Calculated properties

We ran HSE06 on a neutral Ga-on-Al antisite (site 3 of 3) in Ba2Ga3Al4Ge (space group P-4m2) (40-atom cell, from the pure elements) (remark: doubtful: it includes the strain energy of another functional's geometry) and found that its formation energy E_f is -0.13 eV.

We ran r²SCAN+SOC on a neutral Zn-on-Hg antisite (site 3 of 3) in CdHg6ZnS8 (space group P-42m) (32-atom cell, from the pure elements) (remark: doubtful: it includes the strain energy of another functional's geometry) and found that its formation energy E_f is -1.23 eV.

We ran r²SCAN+rVV10 on a neutral Ti-on-Zr antisite (site 2 of 2) in Zr2Ti3NbN6 (space group Pmm2, No. 25) (48-site supercell, all Δμ = 0 relative to the elemental phases) and found that its formation energy E_f is -0.22 eV.

We ran LDA on a neutral H interstitial in CdHgZnS3 (space group Pmm2) (24-atom cell, from the pure elements) and found that its formation energy E_f is 1.21 eV.

When a neutral Te vacancy (site 1 of 5) in Bi3SbSTe5 (space group Cm) (30-atom cell, from the pure elements) is calculated with r²SCAN+D3(BJ), the formation energy E_f is 1.75 eV.

We ran rVV10 on neutral interstitial N in Mg3HfTi2N6 (space group C2/m, No. 12) (48-site supercell, all Δμ = 0 relative to the elemental phases) (remark: doubtful: it includes the strain energy of another functional's geometry) and found that its formation energy E_f is 3.77 eV.

When a neutral missing Rh atom in IrRhNiAl3 (space group P3m1, No. 156) (36-site supercell, all Δμ = 0 relative to the elemental phases) is calculated with LDA (remark: doubtful: it includes the strain energy of another functional's geometry), the formation energy E_f is 1.61 eV.

When a neutral Ni-on-Pd antisite in PdNi2S4 (space group I41/amd, No. 141) (28-site supercell, all Δμ = 0 relative to the elemental phases) is calculated with r2SCAN, the formation energy E_f is -0.31 eV.

We ran SevenNet-l3i5+D3(BJ) (machine-learned potential) on a neutral W-on-Mo antisite in ordered W0.75Mo0.25S2 (space group P-6m2, No. 187) (48-site supercell, all Δμ = 0 relative to the elemental phases) and found that its formation energy E_f is 0.09 eV.

When a neutral Ge vacancy in Sn2GeSe3 (space group P3m1) (24-atom cell, from the pure elements) is calculated with PBEsol (remark: doubtful), the formation energy E_f is 0.45 eV.

When a neutral Hf-on-Ti antisite in Mg2HfTiN4 (space group P2/m, No. 10) (32-site supercell, all Δμ = 0 relative to the elemental phases) is calculated with PET-OMat-S (machine-learned potential), the formation energy E_f is -0.64 eV.

We ran HSE06 on neutral interstitial Sc in NaScPb2O6 (space group R3, No. 146) (30-site supercell, all Δμ = 0 relative to the elemental phases) (remark: doubtful: it includes the strain energy of another functional's geometry) and found that its formation energy E_f is -5.98 eV.

When a neutral missing Ag atom in Pt3Ag2 (space group R-3m, No. 166) (Pt-rich case, periodic cell with 35 atoms) is calculated with r²SCAN+D3(BJ)+SOC (remark: doubtful: it includes the strain energy of another functional's geometry), the formation energy E_f is 1.16 eV.

When a neutral Rh-on-Mn antisite in MgMn2Rh3 (space group P4/mmm) (24-atom cell, from the pure elements) is calculated with r2SCAN, the formation energy E_f is 1.40 eV.

When a neutral Sn-on-S antisite (next to 1 Cd and 5 Pb) in Pb6CdSnS8 (space group P2/m, No. 10) (32-site supercell, all Δμ = 0 relative to the elemental phases) is calculated with r2SCAN, the formation energy E_f is 3.19 eV.

We ran r2SCAN on a neutral missing Ge atom in GeSe2 (germanium diselenide) (space group I-42d, No. 122) (Ge-rich case, periodic cell with 30 atoms) and found that its formation energy E_f is 2.39 eV.